Simulation summary

Q: What does PET-OMat-S (machine-learned potential) give for Sc2AlN3 in Cmc21?
A: The min. optical phonon freq. at Γ (imag. as negative) is 220.3 1/cm.

Q: What does PET-OMat-S (machine-learned potential) give for AuCuSn2 in P-3m1?
A: The min. optical phonon freq. at Γ (imag. as negative) is 71.70 1/cm.

Task: estimate the PET-OMat-S (machine-learned potential) result for W3Ge2Si4 in C2/m.
Answer: min. optical phonon freq. at Γ (imag. as negative) 106.8 1/cm

Q: What does GGA-PBEsol give for InAlCTe in R3m?
A: The min. optical phonon freq. at Γ (imag. as negative) is 71.10 1/cm.